- TiAlW₄ in Cmme, (2,2) superlattice: DFT-PBEsol average distance from Al to its 8 nearest neighbors 2.708 Å